Calculated properties

crystal & space group & theory & remark & result \\
\hline
LaMg$_3$As$_3$ & P6$_3$/mmc, no. 194 & r2SCAN+rVV10 & - & electron effective mass m$_n$* (density of states) 1.4 m_0; effective density of states in the conduction band at 300 K 4e+19 per cm³; energy separation to the next conduction band 0.00 eV; hole effective mass 1.3 m_0; density of states effective mass of holes 2.1 m_0; 300 K effective density of valence-band states N$_V$ 7.4e+19 per cm³ \\
ordered Ta$_{0.25}$Nb$_{0.75}$Zn$_2$ & P3m1, no. 156 & DFT (r2SCAN) & - & DOS at the Fermi level (SOC included) 0.36 per eV per atom; cohesive energy including spin-orbit coupling 3.41 eV atom⁻¹ \\
TlUBr$_4$ & C2/c, no. 15 & r2SCAN+U & - & electron effective mass m$_n$* (density of states) 2.4 m_0; effective density of states in the conduction band at 300 K 9.4e+19 per cm³; energy difference from the first conduction band to the next with the same spin 1.45 eV; energy offset to the CBM of the other spin channel 1.21 eV; hole effective mass 0.30 m_0; density of states effective mass of holes 1.2 m_0 \\
high-temperature Ru$_2$Ge$_3$ & - & r2SCAN shifted to the HSE06 gap & - & real part of the refractive index at 589 nm with the electric field perpendicular to c 5.03; index of refraction along c at a wavelength of 589 nm 5.59 \\
Fe$_2$Pd$_5$Zn & Pbam, no. 55 & DFT (r2SCAN) & - & minimum palladium–zinc bond distance d$_{min}$ 2.56 Å; minimum iron–palladium bond distance d$_{min}$ 2.63 Å \\
ScTa$_6$Sn$_6$ & P6/mmm, no. 191 & DFT (r2SCAN) & - & ⟨V$_{Bader}$⟩(Sc) 13.1 Å3; ⟨V$_{Bader}$⟩(Ta) 17.8 Å3; ⟨V$_{Bader}$⟩(Sn) 25.3 Å3 \\
YRhBC & P4/nmm, no. 129 & DFT (r2SCAN) & - & reflectance (λ = 450 nm) 47 %; reflectance (λ = 550 nm) 45 %; reflectance (λ = 633 nm) 48 %; reflectance (λ = 650 nm) 50 % \\
SrAu2As4 & Fddd & r2SCAN+rVV10 & - & density of states at the Fermi energy 0.025 per eV per atom \\
Th2Zn17-type Gd$_2$Co$_{17}$ & - & DFT (r2SCAN) & - & reflectance (λ = 450 nm) 60 %; reflectance (λ = 550 nm) 56 %; reflectance (λ = 633 nm) 56 %; reflectance (λ = 650 nm) 57 % \\
Rb$_3$Mo$_2$Br$_9$ & P6$_3$/mmc, no. 194 & r2SCAN+U+rVV10 & - & mean Mo spin magnetic moment including the spin polarization it induces 3 μ_B \\
Ga$_5$As$_3$S$_3$ & Pmm2, no. 25 & hybrid DFT (HSE06) & - & calculated smallest valence-to-conduction band separation at the same k-point 1.71 eV; calculated SOC-corrected band gap 1.70 eV \\
LiBr·2H2O & P21/c & r2SCAN+rVV10 & - & m$_h$ at 5° to [001] 1.3 m_0; hole effective mass along [010] 6.8 m_0; hole effective mass m$_h$* at 5° from the (100) normal 27 m_0 \\
Rb$_2$AgAuBr$_6$ & I4/mmm, no. 139 & r2SCAN+rVV10 & - & V/N 31.9 Å3/atom \\
K$_3$Pr$_2$PmSe$_6$ & C2/m, no. 12 & r2SCAN+rVV10 shifted to the HSE06 gap & 4f levels left out & direct optical absorption onset E$_{onset}$ at 1 μm⁻¹ 3.21 eV; calculated absorption onset relative to the band gap 0.58 eV; direct optical absorption onset E$_{onset}$ at 10 μm⁻¹ 3.33 eV; α at 589 nm (direct transitions only) 0.00 per μm; limiting efficiency of a 0.5-micrometre-thick solar cell based on the direct absorption spectrum 2.2 % \\
Ba$_6$In$_2$NF & Fm$\bar{3}$m, no. 225 & r2SCAN+rVV10 & - & real part ε$_1$ of the complex permittivity for 633 nm light 1.7; optical dielectric constant (imaginary part, 633 nm) 9.5 \\
Pd$_8$CuSi$_2$ & C2/m, no. 12 & DFT (r2SCAN) & - & E$_{form}$ -0.42 eV atom⁻¹ \\